- OH-terminated amorphous SiO2 (4.1 OH nm⁻²), MoO2Cl2 adsorbed on a full inhibitor layer of butanoic acid (bound by nPrCOOH + OH* → C4H7O2* + H2O; 3.4 per nm²), less one molecule per cell,, supercell area of 1.45 nm²: r2SCAN+rVV10 (remark: one patch of a glass that a learned potential made; the slab has a lower form) nearest-neighbour distance from the molecule's O to surface H 1.92 Å, d_min(Mo_molecule–O_inhibitor) 2.27 Å, z(Mo, precursor) − z(top heavy atom, undisturbed layer) -1.7 Å, Bader charge of the adsorbate -0.05 e